Calculated properties

Ca2Ag2GaSn3 [Cm], under 0.5 GPa; r2SCAN meta-GGA; average DOS within approximately ±0.2 eV of the Fermi level: 0.373 states/eV per atom
ScZrBi [P4/nmm]; LDA (VWN); average DOS within approximately ±0.2 eV of the Fermi level: 0.931 states/eV per atom
HfRhIn5 [P4/mmm]; HSE06 hybrid DFT; average DOS within approximately ±0.2 eV of the Fermi level: 0.299 states/eV per atom
VRhCoIr [Pmmm]; r2SCAN meta-GGA; average DOS within approximately ±0.2 eV of the Fermi level: 0.524 states/eV per atom; mean carrier speed at the Fermi energy: 4.533 10⁵ m/s
Ti4GaC2O [P-6m2]; DFT (PBEsol); average DOS within approximately ±0.2 eV of the Fermi level: 0.368 states/eV per atom; G_VRH: 136.2 GPa; Hill-averaged Young's modulus: 328.8 GPa; elastic stiffness c11: 389.0 GPa; elastic stiffness c12: 90.08 GPa; elastic stiffness c13: 92.45 GPa
Mn2Pd3Au3 [Pmmm]; DFT (PBEsol); average DOS within approximately ±0.2 eV of the Fermi level: 0.211 states/eV per atom; spin polarisation of the electronic states near the Fermi level: 58.87 %; G_VRH: 65.14 GPa; Hill-averaged Young's modulus: 173.9 GPa; largest local magnetic moment (spin contribution): 4.084 Bohr magnetons; Poisson's ratio (Voigt–Reuss–Hill average): 0.335
Ge3Sn4 [P-3m1]; DFT (PBEsol) (remark: doubtful: the average over energy may be far from the value at the Fermi level itself, and can even change the other way); average DOS within approximately ±0.2 eV of the Fermi level: 0.501 states/eV per atom
tetragonal TiRh, -2% isotropic strain within the (001) plane; r2SCAN meta-GGA; average DOS within approximately ±0.2 eV of the Fermi level: 1.095 states/eV per atom; mean carrier speed at the Fermi energy: 3.944 10⁵ m/s; direction-averaged in-plane stress σ_ip (positive for tension): -5.829 GPa
Au2Mg [P63/mmc]; r2SCAN meta-GGA; average DOS within approximately ±0.2 eV of the Fermi level: 0.287 states/eV per atom
MnP-type MoAs, uniaxial [010] strain of +1.5%; HSE06 hybrid DFT; average DOS within approximately ±0.2 eV of the Fermi level: 0.358 states/eV per atom; energy relative to the unstrained structure: 2.327 meV per atom; stress along the uniaxial loading direction (positive for tension): 3.128 GPa
CrCl3 [Pm-3m], on the lattice of MoCl3; DFT-LDA; average DOS within approximately ±0.2 eV of the Fermi level: 1.377 states/eV per atom; mean carrier speed at the Fermi energy: 1.578 10⁵ m/s; spin polarisation of the electronic states near the Fermi level: 98.10 %; largest local magnetic moment (spin contribution): 3.121 Bohr magnetons [measured: unstrained CrCl3 (hexagonal): ordered moment 2.7 μB (for Cr, neutron diffraction)]
CrRh2Te4 [C2/m]; BLYP; average DOS within approximately ±0.2 eV of the Fermi level: 0.624 states/eV per atom; spin polarisation of the electronic states near the Fermi level: 2.33 %; largest local magnetic moment (spin contribution): 2.915 Bohr magnetons